Calculated properties

r2SCAN gives Li on Ga's site next to Sn on Ga's site in β-Ga2O3 in C2/m (charge -1, on the Ga site with 6 O at 1.94 to 2.07 Å) (remark: such values missed their lab check) an O 1s E$_{B}$(defective) − E$_{B}$(pristine) in the initial-state picture for an atom 1.3 Å from the defect centre of -0.78 eV, an O 1s E$_{B}$(defective) − E$_{B}$(pristine) in the initial-state picture for an atom 1.6 Å from the defect centre of -0.62 eV, an O 1s E$_{B}$(defective) − E$_{B}$(pristine) in the initial-state picture for an atom 2.4 Å from the defect centre of -1.27 eV, an oxygen 1s initial-state core-level shift (CLS) in binding energy with respect to the pristine crystal, for the one atom with the lower value among 2 inequivalent types 2.6 Å from the center of the defect of -1.10 eV, an O 1s BE shift vs. defect-free bulk in the initial-state approximation (single atom 2.6 Å from the defect centre, higher-valued of 2 environments at this distance) of 0.07 eV and an O 1s E$_{B}$(defective) − E$_{B}$(pristine) in the initial-state picture for an atom 2.7 Å from the defect centre of -0.11 eV. r2SCAN predicts that Ca on Hf's site next to interstitial F in monoclinic HfO2 in P21/c (charge -3) (remark: such values missed their lab check) has an O 1s E$_{B}$(defective) − E$_{B}$(pristine) in the initial-state picture for an atom 2.0 Å from the defect centre of -1.46 eV, an O 1s E$_{B}$(defective) − E$_{B}$(pristine) in the initial-state picture for an atom 2.1 Å from the defect centre of -1.31 eV, an O 1s E$_{B}$(defective) − E$_{B}$(pristine) in the initial-state picture for an atom 2.6 Å from the defect centre of -0.95 eV, an O 1s E$_{B}$(defective) − E$_{B}$(pristine) in the initial-state picture for an atom 2.7 Å from the defect centre of -1.05 eV, an oxygen 1s initial-state core-level shift (CLS) in binding energy with respect to the pristine crystal, for the one atom with the lower value among 2 inequivalent types 3.0 Å from the center of the defect of -0.73 eV and an O 1s BE shift vs. defect-free bulk in the initial-state approximation (single atom 3.0 Å from the defect centre, higher-valued of 2 environments at this distance) of -0.46 eV.